Calculated properties

## (101)-oriented α-cristobalite SiO₂ with single ≡Si–OH groups at a surface concentration of 4.9 nm⁻², MoO2Cl2 adsorbed on a full inhibitor layer of (dimethylamino)trimethylsilane (bound by SiMe3(NMe2) + H* → SiC3H9* + C2H7N; 2.5 per nm²), 1.63 nm² cell, gas at 10 Pa
transition-state theory on rev-vdW-DF2//r2SCAN+rVV10 results
remark: not checked against measurements; with estimated vibrations
log10 of the equilibrium fractional coverage by the intact molecule, ignoring reactions (400 °C): -11.1

## adsorbate-free amorphous HfO₂, reaction [C2H6N]* + MoO2Cl2 → Cl* + [C2H6N]MoO2Cl at a full inhibitor layer of (dimethylamino)trimethylsilane (bound by SiMe3(NMe2) → SiC3H9* + C2H6N*; 0.8 per nm²), 1.19 nm² cell, gas at 10 Pa
transition-state theory on optB88-vdW//r2SCAN+rVV10 results
remark: not checked against measurements; from a constrained structure, not a true saddle; one patch of a glass that a learned potential made; with estimated vibrations
Arrhenius activation energy of the reaction from the adsorbed state (400 °C): 1.33 eV
log10 of the rate constant of the reaction from the adsorbed state in s⁻¹ (400 °C): 3.3
log10 of the reaction probability per collision (400 °C): -3.7

## InGaZnO₄ (amorphous, quench rate = 3 K/ps), Zn atom (bonded to 4 O at 1.89 to 2.04 Å), defect-free, quenched sample 5
LAK on r2SCAN geometries results
remark: such values missed their lab check; a learned potential made the glass
quadrupole coupling C_Q of ⁶⁷Zn: 18.0 MHz

## W_5 cluster adsorbed on Ru(0001), unreacted with the surface
RPBE results
remark: the same calculation in r2SCAN+rVV10 missed its lab check
energy of the heaped or upright form less the flat-lying form: 0.75 eV

## bare Mo(110), ordered monolayer of the thiol C4H10S (R-SH → RS* + ½ H2, R = butyl), 4.77 molecules per nm², 1 per cell
optB88-vdW on rev-vdW-DF2 geometries results
remark: not checked against measurements
reaction energy per molecule (from the uncoated surface and the gas, negative if favourable): -2.71 eV

## the first transition state in the aqueous cleavage of the Y-O bond of YF2(H2O)-OY(OH)2(H2O) (a cluster model of Y2O3) by HF2⁻, 3 further explicit waters, etchant at 1 mol/L, a path on which the metal first binds the new group; at this point: Y-F forms
ωB97M-V/SMD//B3LYP-D4 results
Y-O Wiberg bond order (bond to the leaving group): 0.42
intrinsic atomic orbital charge on the central Y: 1.51 e
intrinsic atomic orbital charge on the leaving O: -0.85 e
Y-F Wiberg bond order (forming bond): 0.10

## H/Si(001)-(2×1), reaction SnCl4(g) + H* → SnCl3* + HCl(g) (exchange with a surface group; the two bonds swap partners) at a surface Si atom, 2.36 nm² cell
transition-state theory on rev-vdW-DF2//r2SCAN+rVV10 results
remark: not checked against measurements; a higher saddle may lie on the way; other bonds change too
log10 of the rate constant of crossing the barrier in s⁻¹ (from the adsorbed state, 800 °C): 8.9
log10 of the rate constant of crossing the barrier in s⁻¹ (from the adsorbed state, 1000 °C): 9.6

## silicon carbide (F4̄3m, cubic), substitutional Tl on the Si sublattice at an anti-phase boundary on (110), after sliding sideways from the ideal structure, charge -1
r2SCAN results
remark: not checked against measurements; the reference site may not be converged
segregation energy (on the site nearest the fault plane, negative if bound): 0.022 eV
segregation energy (on the lowest site near the fault, negative if bound): -0.324 eV

## alpha-Al2O3 (R-3c), Cu on Al's site, charge -1, spin 1/2, about C1 symmetry, nucleus: Al with 6 O at 1.84 to 2.00 Å, 2.77 Å from the atom with the most spin
PBEsol on HSE06 geometries results
remark: the isotropic part lacks core polarization
isotropic ²⁷Al hyperfine coupling a: -3.94 MHz
axial ²⁷Al hyperfine coupling b (A∥ = a + 2b): 0.68 MHz